| formula | symmetry | case | theory | remark | result |
|---|---|---|---|---|---|
| HfO2 | Pca21 | N on O's site next to Si on Hf's site, in its lowest form at each charge | DFT-HSE06 | not checked against measurements | (3+/1+) defect level above the top of the valence band 2.18 eV; shift per unit pressure of the (+3/+1) defect level measured from the valence band edge, E_T − E_V 12 meV/GPa; d[E_C − ε(+3/+1)]/dP -3 meV/GPa |
| 4H-SiC | P63mc | interstitial Rh, net spin 1 μB at charge 0 and 0 μB at charge -1 | HISS | this method missed its lab check | (0/1-) defect level above the top of the valence band 2.03 eV; (0/1-) defect level below the bottom of the conduction band 1.65 eV |
| beta-silicon nitride | - | Bi atom occupying a Si lattice site (Bi_{Si}), spin magnetic moments of 1 and 0 μB in charge states -2 and -3, respectively | DD-r2SCAN | it has rearranged away from the named sites | (2-/3-) defect level above the top of the valence band 5.82 eV; (2-/3-) defect level below the bottom of the conduction band 1.13 eV |